Computed values

Compound & Symmetry & Functional & Result \\
\hline
AuBiO$_{2}$ & C2/c & r2SCAN+D4 & calculated density 9.78 g/cm³ \\
BrITe & P2$_{1}$/c & optB86b-vdW & calculated density 4.60 g/cm³ \\
I$_{6}$PtTl$_{2}$ & Fm$\bar{3}$m & r2SCAN & calculated density 6.57 g/cm³; formation energy ΔE$_{cp}$ relative to the most competing phases 18 meV atom⁻¹; cohesion energy 2.38 eV per atom \\
F$_{13}$H$_{8}$Th$_{3}$Y$_{3}$ & R3m & r2SCAN & calculated density 5.12 g/cm³; cohesion energy 5.12 eV per atom \\
C$_{4}$UW$_{4}$ & P4/m & r2SCAN & calculated density 15.35 g/cm³; formation energy ΔE$_{cp}$ relative to the most competing phases 79 meV atom⁻¹; cohesion energy 7.70 eV per atom; density of states at the Fermi level 0.47 per eV per atom \\
MoSBr & F-43m & r2SCAN & calculated density 5.48 g/cm³; cohesion energy 4.23 eV per atom \\
F$_{6}$NaRbSi & F$\bar{4}$3m & r2SCAN & calculated density 3.18 g/cm³; formation energy ΔE$_{cp}$ relative to the most competing phases 66 meV atom⁻¹; cohesion energy 4.62 eV per atom \\
Te$_{4}$Zn$_{3}$ & C2 & r2SCAN+rVV10 & calculated density 5.73 g/cm³; formation energy ΔE$_{cp}$ relative to the most competing phases 86 meV atom⁻¹; cohesion energy 2.52 eV per atom \\